Computed values

Crystal; Space group; Case; Method; V/N [A^3/atom]
RuNbO4; Cmmm; under biaxial strain of +2.4% in the (100) plane; DFT-PBE; 11.8